We ran r2SCAN on a Ru(Nb) center in Nb₃S₄ [P6₃/m, no. 176] (1/12 substitution) and found that its lattice constant a is 9.647 Å, its lattice constant c is 3.383 Å, its mean distance from the doped site to its 8 nearest neighbours is 2.583 Å and its change in volume per atom is -0.245 %.
We ran DD-r²SCANH on CdGeO₃ perovskite and found that its theoretical widest gap near the Fermi level is 3.841 eV and its theoretical gap between filled and empty levels is 3.841 eV.
When AlGa₄Sb₃Se₃ [Pmm2, no. 25] is calculated with PET-OMat-S (machine-learned potential), the bulk modulus is 32 GPa.
When Sn₃Ge₄C [P3m1, no. 156] is calculated with HISS, the density of states within about 0.2 eV of the Fermi level is 0.063 states/eV per atom.
We ran HSE12s on a neutral V(Ga) center (site 2 of 3) in Ga₃BN₂P₂ [P3m1, no. 156] (supercell of 32 atoms) and found that its density of states within about 0.4 eV of the Fermi level is 0.111 states/eV per atom.
When FeCo₃ [P3̄m1, no. 164] is calculated with MEAM (force field), the elastic constant C44 is 63.80 GPa, the Poisson's ratio (Hill average) is 0.328, the longitudinal speed of sound in a polycrystal is 5.871 km/s, the transverse speed of sound in a polycrystal is 2.968 km/s and the elastic Debye temperature is 442.5 K.
When a Hf₃NbCN₂(100) slab [I4mm, no. 107] (6.7 Å thick) is calculated with PBEsol, the density of states within about 0.2 eV of the Fermi level is 0.466 states/eV per atom.
We ran HSE12s on a BaCaCdSb₂(100) slab [Cmc2₁, no. 36] (9.4 Å thick) and found that its ionization potential is 3.98 eV.